First-principles data

Within B3LYP-D4/C-PCM, the intermediate in the aqueous cleavage of the Si-H bond of Si(SiH3)2(OH)-H (a cluster model of silicon) by OH⁻ (3 further explicit waters, etchant at 1 mol/L, associative path; at this point: adduct) is found to have a Si-H distance (bond to the leaving group) of 1.488 Å.

Within r²SCAN, an O atom (bonded to 1 In and 2 Ga; 3.71 Å from the defect) at an O vacancy holding one H (charge +1; as H on metal; the missing O was bonded to 1 In, 1 Ga and 2 Zn; nearest metals Ga at 1.9 Å, Zn at 2.4 Å, Zn at 2.5 Å, In at 2.8 Å and Ga at 3.3 Å) in amorphous InGaZnO4 (cooled at 270 K/ps) (remark: not checked against measurements; a learned potential made the glass; without the cell's charged background, about 0.2 eV higher per unit of positive charge; with the core hole its sign may differ) is found to have an initial-state O 1s binding-energy shift (relative to its element's mean in the defect-free film) of 0.65 eV and an initial-state O 1s binding-energy shift (relative to the same atom without the defect) of -0.03 eV.

a freestanding (-101)-oriented monoclinic ZrO2 (P21/c) thin film with a thickness of 8 cation layers (NH-for-O exchange at a coverage of 1 per 35 Å² on each surface) was studied in r2SCAN+rVV10 (remark: the same calculation in HSE06 missed its lab check; sensitive to the arrangement of H; the k-mesh can miss a band edge), where its ionisation energy (from the bulk band edge, mean of both faces) equals 6.32 eV.

An O atom (bonded to 3 Ga at 1.83 to 2.19 Å) (the lower in coupling of 2 such) in glassy Ga2O3 (quenched sample no. 3, free of defects) was studied in r2SCAN with semicore states (remark: such values missed their lab check; a learned potential made the glass), where its quadrupole coupling C_Q of ¹⁷O equals 4.38 MHz.

The reaction O-H* + SiMe3Cl + MeNH2 → O-SiMe3* + MeNH2·HCl (first ligand exchange) on OH-terminated α-cristobalite SiO2(101), 4.9 single SiOH/nm² (1.63 nm² supercell) was studied in r2SCAN+rVV10, where its length of the new Si-O bond in the product equals 1.67 Å.

Within r²SCAN, an extra P atom in amorphous Ta2N (relaxed from the largest voids, mean over sites) (remark: a learned potential made the glass) is found to have a Bader charge of P (at the easiest hop's saddle) of -1.42 e, a Bader volume of P (at the easiest hop's saddle) of 18.5 Å³, a magnetic moment of P (at the easiest hop's saddle) of 0.0 μB and a distance from P to its nearest atom (at the easiest hop's saddle) of 2.35 Å.

Cl substituting for O (Cl_{O}) in rhombohedral LN [R3c] was studied in r2SCAN with HSE06 band edges + a polaron self-interaction correction (remark: such peaks were too low in GaN; this method missed its lab check on levels), where its emission peak if radiative (hole capture at charge 0) equals 3.50 eV.

Within scalar-relativistic Hartree-Fock, an isolated neutral Hf–W atom pair (lowest-energy electronic solution found, vs. two non-interacting atoms) (remark: not checked against measurements) is found to have an interaction energy (0.4 Å apart) of 10114.6 eV, an interaction energy (0.45 Å apart) of 7054.7 eV, an interaction energy (0.5 Å apart) of 4961.1 eV, an interaction energy (0.6 Å apart) of 2519.0 eV, an interaction energy (0.7 Å apart) of 1346.6 eV and an interaction energy (0.8 Å apart) of 759.0 eV.

The reaction Hf-O + HBr → Hf-Br + H-O of one molecule with one Hf-O bond in HfO2 with an amorphous structure (one site picked for a low TS (d(Hf–O) = 2.21 Å, CN(attacked Hf) = 7 O, CN(leaving O) = 3 Hf, ∠Hf–O–Hf = 93° and 122° to the bond), product) was studied in r2SCAN+rVV10 (remark: a learned potential made the glass; other bonds change too; the molecule splits at another bond first; the attacked bond doesn't fully break), where its distance from the attacked Hf to the leaving O equals 2.23 Å, its distance from the attacked Hf to the molecule's Br equals 3.01 Å, its distance from the molecule's Br to the transferred H equals 1.90 Å and its distance from the leaving O to the transferred H equals 0.99 Å.

Within harmonic transition-state theory on r2SCAN+rVV10//rev-vdW-DF2, the reaction CHC* → CH* + C* on N-terminated ε-TaN(10-11) (remark: the same calculation in rev-vdW-DF2 missed its lab check on barriers) is found to have a log10 of the forward rate constant in s⁻¹ (200 °C) of -12.9, a log10 of the forward rate constant in s⁻¹ (300 °C) of -8.3, a log10 of the forward rate constant in s⁻¹ (400 °C) of -5.1 and a log10 of the backward rate constant in s⁻¹ (300 °C, per site at unit coverages) of -8.0.

Within rev-vdW-DF2, the reaction N2* → 2 N* on Ni/Si-terminated NiSi(010) (axes b < a < c) (remark: a much lower path may exist) is found to have a N-N distance in the transition state (breaking bond) of 1.82 Å, a magnitude of the transition state's imaginary frequency (rigid slab) of 409 cm-1, a net Bader charge on the adsorbate in the transition state of -2.46 e and a zero-point correction to the forward barrier of -0.06 eV.

wurtzite GaN with 8.33% Gd on the cation sublattice ((0001) thin film, in-plane biaxial strain +1%, one Ga44Gd4N48 quasirandom supercell, homogeneous ferroelectric switching along the path through the planar h-BN-like configuration) was studied in LDA, where its spontaneous polarization (half the charge switched along c) equals 125.2 μC/cm².